Computed values

DFT-r2SCAN predicts that tetragonal Cu2InAlSe4 (I-4) has an ion-clamped dielectric constant (r²SCAN) of 8.54.